Simulation summary

ReNF3 in #82 by r2SCAN+rVV10 → volume per atom 14.1 Å³ per atom
CuFe2F6 in P-1 by r2SCAN+U → volume per atom 11.8 Å³ per atom
Bi4Pt3La3 in #220 by PBE → volume per atom 27.1 Å³ per atom
AuPt4ScGe in #123 by r2SCAN → volume per atom 16.4 Å³ per atom